Q: What does PBEsol give for MgAuIn (space group F-43m)?
A: The ΔH$_{f}$ is -0.4 eV per atom.